compound	symmetry	case	method	substitution energy [eV]
ordered W$_{0.25}$Mo$_{0.75}$Se$_{1.25}$Te$_{0.75}$	Pm	point defect $\mathrm{I_{Te}}$ (site 2 of 3), substitution level 1/6	vdW-DF2	0.79